Simulation summary

Q: What does r2SCAN give for Al2SrGe2 [P-3m1] (in the SrAl2Si2 lattice)?
A: The density of states within about 0.2 eV of the Fermi energy is 0.061 states/eV per atom.

Task: estimate the PBEsol result for SnZrSe4 [P-4m2].
Answer: density of states within about 0.2 eV of the Fermi energy 0.211 states/eV per atom

Q: What does PBE give for L10 PdNi [P4/mmm]?
A: The density of states within about 0.2 eV of the Fermi energy is 1.694 states/eV per atom, the Fermi-surface average of v_F is 2.702 10⁵ m/s, the spin polarization near the Fermi level is -77.87 % and the maximum atom-resolved spin moment is 0.776 Bohr magnetons.

Task: estimate the MS2 result for Si4C3Ge [Pmm2].
Answer: density of states within about 0.2 eV of the Fermi energy 0.108 states/eV per atom

Q: What does PBE+SOC give for an isolated sheet of Sn2Zr2SSe7?
A: The density of states within about 0.2 eV of the Fermi energy is 0.186 states/eV per atom.

Task: estimate the revTPSS result for Sb2RuAlO6 [C2/m] (under an applied pressure of 12 GPa).
Answer: density of states within about 0.2 eV of the Fermi energy 0.285 states/eV per atom and spin polarization near the Fermi level -27.38 %

Q: What does PBEsol give for Nb3Co3Ge2Si [P-6]?
A: The density of states within about 0.2 eV of the Fermi energy is 0.874 states/eV per atom, the spin polarization near the Fermi level is -15.68 % and the maximum atom-resolved spin moment is 0.164 Bohr magnetons.

Q: What does r2SCAN give for Si3C [P-4m2] ((001) plane strained biaxially by +1.2%)?
A: The density of states within about 0.2 eV of the Fermi energy is 0.065 states/eV per atom, the E_strain is 3.150 meV atom⁻¹ and the average of the two in-plane principal stresses (tension taken as positive) is 2.927 GPa.

Q: What does PBE give for Cd7Sn [P4/mmm]?
A: The density of states within about 0.2 eV of the Fermi energy is 0.372 states/eV per atom.

Q: What does WC give for Cd2Sn2S3Te [Pmmm] (at 3 GPa)?
A: The density of states within about 0.2 eV of the Fermi energy is 0.193 states/eV per atom.

Q: What does RPBE give for ZrCe [R-3m] ((0001) plane strained biaxially by +1.5%)?
A: The density of states within about 0.2 eV of the Fermi energy is 2.319 states/eV per atom and the Fermi-surface average of v_F is 2.739 10⁵ m/s.

Q: What does LDA give for fluorite-type cobalt disilicide ((001) plane strained biaxially by -1%)?
A: The density of states within about 0.2 eV of the Fermi energy is 0.342 states/eV per atom and the Fermi-surface average of v_F is 7.479 10⁵ m/s.

Task: estimate the PBEsol result for tantalum carbide [P-6m2] (in the TaN lattice).
Answer: density of states within about 0.2 eV of the Fermi energy 0.716 states/eV per atom and Fermi-surface average of v_F 4.185 10⁵ m/s

Q: What does PBE give for Co2NiSi6 [P-3m1] (-3.6% biaxial strain in the (0001) plane, other dimensions held)?
A: The density of states within about 0.2 eV of the Fermi energy is 0.235 states/eV per atom, the E_strain is 46.38 meV atom⁻¹ and the average of the two in-plane principal stresses (tension taken as positive) is -17.52 GPa.

Task: estimate the r2SCAN+rVV10 result for AlTi2Mo [Fm-3m].
Answer: density of states within about 0.2 eV of the Fermi energy 0.663 states/eV per atom and Fermi-surface average of v_F 3.273 10⁵ m/s

Q: What does r2SCAN give for SnMoTe4 [P3m1]?
A: The density of states within about 0.2 eV of the Fermi energy is 0.714 states/eV per atom.

Q: What does r2SCAN give for Sc2Ta2Al3 [P6/mmm] (+0.5% biaxial strain in the (0001) plane)?
A: The density of states within about 0.2 eV of the Fermi energy is 0.538 states/eV per atom.

Q: What does PBEsol give for Pb2SnGe3 [I-4m2] (+4.5% axial strain in the [100] direction)?
A: The density of states within about 0.2 eV of the Fermi energy is 0.147 states/eV per atom, the E_strain is 10.41 meV atom⁻¹ and the σ (uniaxial, tension positive) is 2.465 GPa.

Task: estimate the PBEsol result for Cu2Ni3Co2 [Cm] (+1.6% axial strain in the [001] direction).
Answer: density of states within about 0.2 eV of the Fermi energy 1.124 states/eV per atom, spin polarization near the Fermi level -68.31 %, maximum atom-resolved spin moment 1.670 Bohr magnetons, E_strain 1.511 meV atom⁻¹ and σ (uniaxial, tension positive) 2.832 GPa

Task: estimate the LDA result for an isolated sheet of PdTa2S6 (in-plane ε_xx = ε_yy = +1.6%).
Answer: density of states within about 0.2 eV of the Fermi energy 0.158 states/eV per atom, E_strain 5.831 meV atom⁻¹ and mean in-plane stress (σ_xx + σ_yy)/2 (negative in compression) 1.819 N/m

Task: estimate the WC result for Ni4SiGe3 [Pm] (+3.6% [001]/[100] shear strain).
Answer: density of states within about 0.2 eV of the Fermi energy 0.286 states/eV per atom

Q: What does LAK give for Pb2SiC [Cm]?
A: The density of states within about 0.2 eV of the Fermi energy is 0.334 states/eV per atom.

Task: estimate the PBE result for Hf2Y [R-3m].
Answer: density of states within about 0.2 eV of the Fermi energy 1.200 states/eV per atom and Fermi-surface average of v_F 2.977 10⁵ m/s

Task: estimate the PBEsol+D3(BJ) result for strontium digallide [P6/mmm].
Answer: density of states within about 0.2 eV of the Fermi energy 0.474 states/eV per atom and Fermi-surface average of v_F 5.275 10⁵ m/s